Formula; Space group; System; Theory; Remark; Result
polar orthorhombic (Pca21) Hf₀.₅Zr₀.₅O₂ with Ca on 6.25% of the cation sites and W on 6.25% of the cation sites; -; stress-free, one quasi-random Hf14Zr14Ca2W2O64 cell; r²SCAN+rVV10; not checked against measurements; "Hill-averaged bulk modulus 201 GPa; shear modulus (Voigt–Reuss–Hill average) 105 GPa"
dissociation of adsorbed AlF₂I into AlF₂* and I* on Al-terminated Al₃Ta(110); -; -; rev-vdW-DF2; this method missed its lab check; "activation barrier relative to the adsorbed reactant 0.56 eV; E_TS relative to the gas-phase reactant -1.96 eV"
amorphous multicomponent oxide with In, Ga and Zn cations in a mole ratio of 5:1:3; -; "O vacancy (charge +1; the missing O was bonded to 4 In; nearest metals In at 2.0 Å, In at 2.3 Å, In at 2.4 Å, In at 2.6 Å and In at 3.7 Å)"; r²SCAN; "not checked against measurements; a learned potential made the glass; it may ionize in a larger cell; this form is never the stable one in HSE06"; "standard deviation σ of the entire In, Ga and H hyperfine pattern in ESR 350.4 mT; rms width of the whole ESR spectrum from In, Ga and H hyperfine coupling with the dominant nucleus omitted 24.7 mT; spin-density participation ratio normalised to a cell of about 170 atoms 0.044"
gas-phase DEA reaction GaF(OH)₂ + e⁻ → Ga(OH)₂ + F⁻; -; -; r²SCAN-D4//ωB97X-D3(BJ); not checked against measurements; thermochemical threshold E_th(0 K) 1.94 eV
a 2-atom Sn cluster on Cu(100); -; lowest form found, unreacted with the surface; GGA-PBEsol; "the same calculation in r2SCAN+rVV10 missed its lab check; the program warned about an electronic state"; per-atom atomisation energy of the adsorbed cluster into gas-phase atoms, leaving the clean slab 4.20 eV
amorphous multicomponent oxide with In, Ga and Zn cations in a mole ratio of 1:3:6; -; "O atom (bonded to 4 Zn; 3.75 Å from the defect) at an O vacancy (charge +2; the missing O was bonded to 2 Ga and 2 Zn; nearest metals Zn at 2.4 Å, Ga at 2.4 Å, Zn at 2.5 Å, Ga at 3.0 Å and Zn at 3.1 Å)"; r²SCAN; "such values missed their lab check; a learned potential made the glass"; "¹⁷O quadrupolar coupling constant C_Q 2.33 MHz; asymmetry parameter η of the electric field gradient tensor 0.71"
gas-phase dissociation InMe2(CH2tBu) → InMe2 + CH2tBu; -; -; B2GP-PLYP-D3(BJ)//ωB97X-D3(BJ); not checked against measurements; BDE at 0 K 2.59 eV
gas-phase ion-pair formation e⁻ + In(dmp) → In⁻ + dmp⁺ (rearranged) + e⁻; -; dmp: 3-dimethylaminopropyl; CCSD(T)//ωB97X-D3(BJ); "not checked against measurements; an atom's spin-orbit lowering may be too small"; thermochemical threshold E_th(0 K) 7.15 eV
rutile tin dioxide; P4₂/mnm, #136; Mn_Sn defect, in its lowest form at each charge; r²SCAN; not checked against measurements; "V_rel (q = -1, E_F = VBM) -2.2 Å^3; defect relaxation volume in charge state -1 at E_F = E_CBM -10.8 Å^3"
IrAl; Pm3̄m, #221; suspended (100)-oriented film, 0.75 nm in thickness,, 5 atomic layers, both faces Al-terminated, 300 K, current along [011]; PBEsol + non-self-consistent spin-orbit coupling on rescaled r²SCAN geometries; "not checked against measurements; run without spin, though it may be magnetic"; "ballistic conductance divided by width (G_b/W) 6.21 G₀/nm; area-specific ballistic conductance G_bal/A 0.644 ×10¹⁵ S/m²; per-area ballistic conductance ratio (G/A)/(G/A)_bulk 2.10; conductivity ratio σ/σ_bulk assuming equal, constant relaxation times 1.11"
amorphous ternary oxide containing indium and zinc in a mole ratio of 1 to 5; -; "In atom (neighbours O at 2.06, 2.19, 2.21 and 2.28 Å; nearest metal Zn at 2.79 Å; 1.96 Å from the defect) with the most spin in its sphere at an O vacancy (charge +1; the missing O was bonded to 2 In and 2 Zn; nearest metals In at 2.0 Å, Zn at 2.1 Å, In at 2.5 Å, Zn at 2.6 Å and Zn at 3.4 Å)"; LAK on r²SCAN geometries; "a learned potential made the glass; it may ionize in a larger cell; this form is never the stable one in HSE06"; "s-channel spin population in the atom's projector augmented-wave sphere 0.133 electrons; p component of the local spin magnetization in the PAW sphere 0.078 electrons; d spin density integrated over the atom's PAW sphere -0.002 electrons"
Ge–H bond cleavage in the germanium cluster model GeH(GeH₃)₂-H by HF₂⁻ in aqueous solution; -; 1 further explicit water, etchant at 1 mol/L, direct path with no adduct; ωB97M-V/C-PCM//B3LYP-D4; "this method missed its lab check; with so few waters the separated reactants lie too high, so the etchant seems too reactive; ωB97M-V's barriers for Ge and SiGe are far above those from measured etch rates"; "activation free energy at 25 °C (largest rise from the reactants or any earlier minimum) 140.4 kJ mol⁻¹; log10 of the Eyring rate constant per bond (s⁻¹) at 25 °C and 1 M etchant -11.8"
the reaction C2H5* → CH3* + CH2* on Ru(10-15); -; -; harmonic transition-state theory on optB88-vdW//rev-vdW-DF2; the same calculation in rev-vdW-DF2 missed its lab check on barriers; "log10 k_fwd (s⁻¹) at 200 °C 3.8; log10 k_fwd (s⁻¹) at 300 °C 5.6; log10 k_fwd (s⁻¹) at 400 °C 6.8; log10(k_rev/s⁻¹) at 300 °C, per site at unit coverages 2.4"
Si vacancy near the interface of HfO2/SiO2 on Si0.75Ge0.25(001) strained to Si; -; 7.3 Å into the Si0.75Ge0.25 from interface 1, the upper (001) face of Si0.75Ge0.25 against SiO2, at a site bonded to 2 Ge + 2 Si; HSE; "one site in one model; a metastable level; not converged with the cell's size; this method missed its lab check"; "optical (vertical) defect level for charge -1 → -2, referenced to the valence band edge of Si₀.₇₅Ge₀.₂₅ 0.79 eV; Franck-Condon shift in the final state of the -1 → -2 charge transition 0.07 eV; optical (vertical) defect level for charge -2 → -1, referenced to the valence band edge of Si₀.₇₅Ge₀.₂₅ 0.56 eV; Franck-Condon shift in the final state of the -2 → -1 charge transition 0.16 eV; mass-weighted displacement ΔQ between charge states -1 and -2 2.2 amu^½ Å"
Co (cobalt); P6₃/mmc, #194; O interstitial at a prismatic ⟨a⟩ edge dislocation, Burgers vector 1/3⟨11-20⟩, line along [0001], glide plane (1-100), one defect per 8.2 Å of line; r²SCAN on RPBE geometries; "this method missed its lab check in other metals; this method wrongly puts fcc cobalt below hcp"; binding energy to the dislocation (positive = attractive) 1.15 eV
amorphous multicomponent oxide with In, Ga and Zn cations in a mole ratio of 4:1:1; -; O atom (bonded to 3 In at 2.04 to 2.11 Å), defect-free, quenched sample 2; LAK on r²SCAN geometries; "such values missed their lab check; a learned potential made the glass"; ¹⁷O quadrupolar coupling constant C_Q 4.03 MHz